{"compound": "polar dissociation of an isolated TiF4 molecule to TiF3⁺ and F⁻ by electron impact", "method": "B2GP-PLYP-D3(BJ)//ωB97X-D3(BJ)", "remark": "not checked against measurements", "0 K thermochemical threshold energy [eV]": 11.71}
{"compound": "Mn solute at the Σ9(221)[1-10] STGB in fcc Rh", "system": "one solute per 0.87 nm² of boundary area", "method": "RPBE", "remark": "only its sign in r2SCAN was checked against measurements", "solute-induced change in the work of separation per solute atom in the Rice-Wang model, lowest-energy site on either fracture surface (negative = embrittling) [eV]": -0.10}
{"compound": "wurtzite GaN", "space_group": "P63mc", "system": "Hf on Ga's site next to a vacancy of Ga, in the lowest form on its migration path", "method": "GGA-PBEsol", "remark": "a rival form or path lies close; not checked against measurements", "relaxation volume in charge state -2 with the Fermi level at the valence band maximum [Å^3]": 7.2, "relaxation volume (charge state -2, electron reservoir at the CBM) [Å^3]": -4.0}
{"compound": "(-111)-oriented monoclinic ZrO2 after surface hydroxylation (4.5 × 10¹⁴ OH/cm² in bridging sites)", "system": "adsorbed product of the step O-Zr(C5H5)(NMe2)2* + O3 → O-Zr(NMe2)2(C5H5O3)* (earlier: ZrCp(NMe2)3 binds at O-H and loses NMe2 as HNMe2), areal coverage of 0.75 per square nanometer", "method": "r²SCAN on r²SCAN+rVV10 geometries", "remark": "the product may have lower forms", "change in the vacuum energy level from the adsorbate-free to the adsorbate-covered surface [eV]": 0.53}
{"compound": "the aqueous cleavage of the P-O bond of [P(O)(OH)2-OP(O)2(OH)]⁻ by water", "system": "3 further explicit waters, in pure water, an alternative to the lowest path found, dissociative path", "method": "DLPNO-CCSD(T)/CBS//B3LYP-D4 plus ωB97M-V/SMD solvation", "remark": "this method missed its lab check; rough, as a constrained structure stands in for a saddle", "Gibbs free energy barrier at 25 °C (largest rise from the reactants or any preceding minimum) [kJ/mol]": 118.9}
{"compound": "amorphous In-Ga-Zn oxide (In:Ga:Zn = 2:2:1)", "system": "O atom (bonded to 2 In and 1 Ga at 1.88 to 2.18 Å), defect-free, quenched sample 3", "method": "LAK on r²SCAN geometries", "remark": "such values missed their lab check; a learned potential made the glass", "NQCC C_Q for ¹⁷O [MHz]": 4.07}
{"compound": "short-circuited Pt(001)/BaTiO3(001)/Pt(001) capacitor with a tetragonal P4mm film", "system": "25 cation planes thick, ending in TiO2, fcc Pt strained to fit the film, abrupt single-domain model", "method": "LDA on r²SCAN+rVV10 geometries", "remark": "the same calculation in HSE06 missed its lab check; carriers spilled into the film in r2SCAN+rVV10, so barriers and fields reflect a pinned band edge, not the interface", "EC − EF at the interface that the polarisation points away from [eV]": 0.24, "electron Schottky barrier height with polarization pointing toward the interface [eV]": -0.24, "hole SBH at the interface on the tail side of the polarization vector [eV]": 1.53, "Schottky barrier for holes ΦBp (P toward the contact) [eV]": 2.01}
{"compound": "neutral Al atom interacting with a neutral As atom in vacuum", "system": "ΔE = E_pair − ΣE_atom, lowest electronic state identified", "method": "scalar-relativistic ωB97M-V", "remark": "not checked against measurements", "interaction energy at a separation of 0.2 Å [eV]": 8194.3, "interaction energy at a separation of 0.25 Å [eV]": 5139.6, "interaction energy at a separation of 0.3 Å [eV]": 3359.9, "interaction energy at a separation of 0.35 Å [eV]": 2271.6, "interaction energy at a separation of 0.4 Å [eV]": 1591.0, "interaction energy at a separation of 0.45 Å [eV]": 1154.2}